CdZn2PBr3 (space group Pm) / DD-RSH-CAM / calculated bandgap 3.43 eV
YCd2 (space group P6/mmm) / HSE06 hybrid DFT / calculated bandgap 0.00 eV
Rb2HgGeSe4 (space group I-42m), under biaxial strain of -1% in the (100) plane / M06-SX / calculated bandgap 2.77 eV
ZrSiO4 (space group F-43m) / r²SCAN0 / calculated bandgap 7.44 eV [measured: ZrSiO4 (amorphous): band gap 6.0 eV]